First-principles data

r²SCAN run on amorphous In-Zn oxide (In:Zn = 1:5), Zn atom (bonded to 4 O; 3.93 Å from the defect) at interstitial H (charge -1; as H on metal; nearest metals Zn at 1.7 Å, Zn at 1.7 Å, Zn at 1.9 Å, Zn at 3.1 Å and Zn at 3.2 Å) (remark: such values missed their lab check; a learned potential made the glass; usually not the lowest form at this charge) finished: quadrupole coupling C_Q of ⁶⁷Zn = 30.6 MHz, field-gradient asymmetry η = 0.67
r²SCAN run on a-GaZnO (Ga:Zn = 1:1), O atom (bonded to 1 Ga and 3 Zn; 2.82 Å from the defect) at an O vacancy (charge 0; the missing O was bonded to 2 Ga and 1 Zn; nearest metals Zn at 1.5 Å, Ga at 1.6 Å, Ga at 2.5 Å, Zn at 3.0 Å and Ga at 3.3 Å) (remark: not checked against measurements; a learned potential made the glass; with the core hole its sign may differ) finished: initial-state O 1s binding-energy shift (relative to its element's mean in the defect-free film) = 0.43 eV, initial-state O 1s binding-energy shift (relative to the same atom without the defect) = 0.01 eV
ωB97M-V//ωB97X-D3(BJ) (ωB97X-V for some structures) run on the gas-phase protolysis Ni(acac)2 + HI → Ni(acac)I + Hacac, Hacac: acetylacetone (enol), acac: acetylacetonate finished: Eckart tunneling factor at the highest transition state (100 °C) = 1, Eckart tunneling factor at the highest transition state (200 °C) = 1, Eckart tunneling factor at the highest transition state (300 °C) = 1, Eckart tunneling factor at the highest transition state (400 °C) = 1
r2SCAN+rVV10//rev-vdW-DF2 run on reaction NiCp2(g) + 43/4 O2(g) → Ni(s) + 10 CO2(g) + 7/2 H2(g) + 3/2 H2O(g) (remark: this method missed its lab check, putting depositions too far uphill) finished: electronic reaction energy = -44.22 eV, reaction free energy with each gas at 1 bar (200 °C) = -46.00 eV, reaction free energy with each gas at 1 bar (300 °C) = -46.32 eV, reaction free energy with each gas at 1 bar (400 °C) = -46.65 eV
ωB97X-D3(BJ) run on gas-phase protonolysis TS for Al(CH3)2Cl + CH3CH2OH → Al(CH3CH2O)(CH3)Cl + CH4, singlet reaction channel finished: H-C distance (forming bond) = 1.46 Å, H-C Mayer bond order (forming bond) = 0.40
r2SCAN+rVV10 run on shorted PbTiO3 FeCAP (P4mm phase, (001) orientation) with RuO2-terminated SrRuO3(001) on both sides, 17 cation planes thick, ending in PbO, cubic perovskite SrRuO3 strained to fit the film, abrupt single-domain model, with La in place of all the outermost cations at its top interface, polarized away from the top interface, reached by spontaneous reversal from the opposite polarity, planes counted from the interface that the polarization points away from (remark: not checked against measurements) finished: density of states at the Fermi level in cation plane 13 = 7.6e-05 per eV per cation, density of states at the Fermi level in cation plane 14 = 0.0045 per eV per cation, density of states at the Fermi level in cation plane 15 = 0.0032 per eV per cation, density of states at the Fermi level in cation plane 16 = 0.041 per eV per cation, density of states at the Fermi level in cation plane 17 = 0.12 per eV per cation
PBEsol on HSE06 geometries run on wurtzite ZnO, Zn-site Re, charge +3, spin 1, about C3v symmetry, nucleus: O with 1 Re at 2.00 Å and 3 Zn at 2.09 Å, 2.0 Å from the atom with the most spin finished: isotropic ¹⁷O hyperfine coupling a = -1.71 MHz, axial ¹⁷O hyperfine coupling b (A∥ = a + 2b) = 4.91 MHz, quadrupole coupling eQVzz/h of ¹⁷O = -2.04 MHz, net spin on the atom (in its Voronoi cell) = 0.133 electrons
HSE06 (relaxed in HSE06) + transition-state theory with r2SCAN prefactors run on fluorine substituting for oxygen in amorphous indium gallium zinc oxide (In:Ga:Zn = 4:1:1), site average (remark: a learned potential made the glass; not checked against measurements; a lower hop is often missed; one hop doesn't show how mobile it is) finished: log10 of the lowest-barrier hop's rate per second (charge +1, F moves to another place, at 100 °C) = -8.7, log10 of the lowest-barrier hop's rate per second (charge +1, F moves to another place, at 250 °C) = -2.4, log10 of the lowest-barrier hop's rate per second (charge +1, F moves to another place, at 400 °C) = 1.1